Computed values

According to r²SCAN, neutral Mg on the Hg site (next to 3 S and 1 Se) in Hg3MgS3Se [R3m] (32-atom cell) has a mean outward relaxation of the nearest neighbours around the defect of -0.083 Å and a greatest distance moved by any host atom of 0.088 Å. At the HSE level, neutral Y on the Ba site in AgBaSSe2Y [Cmcm] (36-atom cell, from the pure elements) (remark: doubtful: it includes the strain energy of another functional's geometry) shows a formation energy E_f of 2.43 eV. According to r²SCAN, Ir5Nb4 [I4/mmm] has a mass per unit volume of 15.53 g/cc, an average nearest-neighbor distance ⟨d_NN⟩ of 2.698 Å and a Nb–neighbour distance averaged over the 12 closest atoms of 2.868 Å. According to GGA-PBEsol, a GeInTe2(11-20) slab [R-3m] (4.3 Å film) has a D(E) averaged from about 0.2 eV below to about 0.2 eV above E_F of 0.315 states/eV per atom. At the r2SCAN+rVV10 level, a 2D form of 2H-S2Sn [P-3m1] (3 layers) shows an electron affinity χ of 5.17 eV. When S2Sn (P-3m1) is measured, the electron affinity is 4.16 eV (single crystal, 300 K, slight surface contamination, possible band bending, XPS and IPES). At the r²SCAN level, Li3Ru2ZnZr6 [I4mm] shows a mass per unit volume of 6.370 g/cc, an average nearest-neighbor distance ⟨d_NN⟩ of 2.846 Å, a lattice parameter a of 4.664 Å, a lattice parameter c of 20.03 Å, a Zn–neighbour distance averaged over the 8 closest atoms of 2.885 Å and a Li–neighbour distance averaged over the 8 closest atoms of 2.890 Å. According to GGA-PBEsol, La2O5Pb [Pbam] (remark: doubtful) has a static relative permittivity of 26.7. According to MS1, Si substituting for P (site 1 of 6) in In4Ga3P6As [R3m] (1 in 18) (remark: doubtful: it includes the strain energy of another functional's geometry) has a substitution energy of 1.54 eV. At the MACE-MPA-0 (machine-learned potential) level, Zn at the Mg position in MgRhY [Pnma] (1 in 8) shows a substitution energy of -0.13 eV. According to GGA-PBEsol, Hf6PtTe2 [P-62m] has a formation energy of -0.62 eV/atom. According to HSE, a neutral missing Mg atom (6-fold site) in Bi4Mg5Sr [P-3m1] (40-atom cell) has a calculated width of the largest electronic gap close to E_F of 0.527 eV and a calculated energy gap between occupied and unoccupied states of 0.000 eV. According to BEEF-vdW, a Fe3MnNi2(110) slab [P4mm] (8.0 Å film) (remark: doubtful: it includes the strain energy of another functional's geometry) has a surface energy γ of 1.98 J/m2.